First-principles data

According to LAK on r2SCAN geometries, a Zn atom (bonded to 4 O; 3.38 Å from the defect) at interstitial H (charge -1; as a hydroxyl; nearest metals In at 2.4 Å, In at 2.5 Å, Zn at 2.6 Å, Zn at 2.8 Å and Ga at 3.1 Å) in reduced-density amorphous InGaZnO4 (ρ = 5.24 g cm⁻³) (remark: such values missed their lab check; a learned potential made the glass; metals trap two of the electrons, and in HSE06 such forms are almost never as stable as charge +1; includes a lasting rearrangement of the glass) has a quadrupole coupling C_Q of ⁶⁷Zn of 32.4 MHz.